When a Co1 Mg1 Si1(101) slab in Pnma, orthorhombic is calculated with RPBE, the DFT-RPBE adsorption energy E_ads of N is 0.05 eV.

We ran RPBE on an Er3 Ge3 Ru2(010) slab in Cmcm, orthorhombic and found that its DFT-RPBE adsorption energy E_ads of N is -0.41 eV.

When a C3 Hf2 U1(01-12) slab in P-3m1, trigonal is calculated with RPBE, the DFT-RPBE adsorption energy E_ads of N is -1.20 eV.

When the (010) surface of ScHfCo6B4 in Pmmm is calculated with RPBE, the DFT-RPBE adsorption energy E_ads of N is -1.20 eV.

We ran RPBE on the (102) surface of GaAl3Sb4 in I-42m and found that its DFT-RPBE adsorption energy E_ads of N is 0.67 eV.

We ran RPBE on an Ac2 F1 N1(0001) slab in R-3m, rhombohedral and found that its DFT-RPBE adsorption energy E_ads of N is -1.33 eV.

When a tetragonal TiRh(101) slab is calculated with RPBE, the DFT-RPBE adsorption energy E_ads of N is -1.76 eV, the DFT-RPBE adsorption energy E_ads of O is -2.15 eV and the nitrogen adsorption energy minus oxygen adsorption energy calculated with the RPBE functional is 0.39 eV.

When C1 N1 Th1 in C2/m, monoclinic is calculated with RPBE, the DFT-RPBE adsorption energy E_ads of N is 0.14 eV.

We ran RPBE on the (111) surface of PrRu2B2 in Fddd and found that its DFT-RPBE adsorption energy E_ads of N is -0.82 eV.

When BaSr2As2 in P-3m1 is calculated with RPBE, the DFT-RPBE adsorption energy E_ads of N is 1.53 eV.

We ran RPBE on the (100) surface of Mo3Zn in Pm-3n (slab: large) and found that its DFT-RPBE adsorption energy E_ads of N is -1.58 eV, its DFT-RPBE adsorption energy E_ads of O is -1.48 eV and its nitrogen adsorption energy minus oxygen adsorption energy calculated with the RPBE functional is -0.10 eV.

We ran RPBE on a Mn1 O2 Zn1(100) slab in Pna21, orthorhombic and found that its DFT-RPBE adsorption energy E_ads of N is 1.11 eV.

When an Ir23 La10(10-13) slab in P-3m1, trigonal (slab: large) is calculated with RPBE, the DFT-RPBE adsorption energy E_ads of N is -1.02 eV, the DFT-RPBE adsorption energy E_ads of O is -0.79 eV and the nitrogen adsorption energy minus oxygen adsorption energy calculated with the RPBE functional is -0.23 eV.

When the (001) surface of Ca3AgSi3 in Imm2 is calculated with RPBE, the DFT-RPBE adsorption energy E_ads of N is -0.51 eV.

When an Al1 C2 Ru6 Zr1(100) slab in Fm-3m, cubic is calculated with RPBE, the DFT-RPBE adsorption energy E_ads of N is -0.75 eV.

We ran RPBE on the (0001) surface of TiAl12 in P63/m and found that its DFT-RPBE adsorption energy E_ads of N is -0.99 eV.

We ran RPBE on the (010) surface of Y6NiCuGe4 in P2/c and found that its DFT-RPBE adsorption energy E_ads of N is -1.28 eV.

When a Ba1 N2 Ti1(001) slab in P4/nmm, tetragonal is calculated with RPBE, the DFT-RPBE adsorption energy E_ads of N is 0.89 eV.

When Bi2 Ru8 Sc1 Zr5 in P4/mmm, tetragonal is calculated with RPBE, the DFT-RPBE adsorption energy E_ads of N is -1.18 eV.

We ran RPBE on a Ba1 Bi1 Li7(0001) slab in P3m1, trigonal and found that its DFT-RPBE adsorption energy E_ads of N is -1.73 eV.

We ran RPBE on a Co1 Ga1 La1(001) slab in C2/m, monoclinic and found that its DFT-RPBE adsorption energy E_ads of N is -0.42 eV.

When a B3 Mn8 Si2(001) slab in Pmmn, orthorhombic is calculated with RPBE, the DFT-RPBE adsorption energy E_ads of N is -0.92 eV.

When a full-Heusler Co2TiSi(110) slab (slab: large) is calculated with RPBE, the DFT-RPBE adsorption energy E_ads of N is -1.36 eV.

When the (010) surface of Np2P2H in Ibam is calculated with RPBE, the DFT-RPBE adsorption energy E_ads of N is 0.09 eV.

We ran RPBE on an O1 Sc2 Si1 Sm2 Sn1(100) slab in C2/m, monoclinic and found that its DFT-RPBE adsorption energy E_ads of N is -0.96 eV.

When an Al2 Fe3 Si3(010) slab in P-1, triclinic is calculated with RPBE, the DFT-RPBE adsorption energy E_ads of N is -0.58 eV.

We ran RPBE on a Ni1 Rh2(0001) slab in P63/mmc, hexagonal and found that its DFT-RPBE adsorption energy E_ads of N is 0.08 eV, its DFT-RPBE adsorption energy E_ads of O is 0.70 eV and its nitrogen adsorption energy minus oxygen adsorption energy calculated with the RPBE functional is -0.62 eV.

When a C3 N1 Ti2 W2(10-10) slab in P63/mmc, hexagonal is calculated with RPBE, the DFT-RPBE adsorption energy E_ads of N is -0.59 eV.

When a Li1 Nb8 O10(001) slab in Pmmm, orthorhombic is calculated with RPBE, the DFT-RPBE adsorption energy E_ads of N is -1.15 eV.

We ran RPBE on an Al3 As3 Be2 Te2(11-20) slab in R3m, rhombohedral and found that its DFT-RPBE adsorption energy E_ads of N is 0.81 eV.

When the (11-1) surface of Tm2Ru2Sn in C2/c is calculated with RPBE, the DFT-RPBE adsorption energy E_ads of N is -0.96 eV.

When a La18 O1 Te35(001) slab in Pm, monoclinic is calculated with RPBE, the DFT-RPBE adsorption energy E_ads of N is 0.45 eV.